Computed values

Q: What does HSE06 give for Pd2In (space group Fd-3m)?
A: The density of states N(E) averaged over approximately EF ± 0.2 eV is 0.497 states/eV per atom.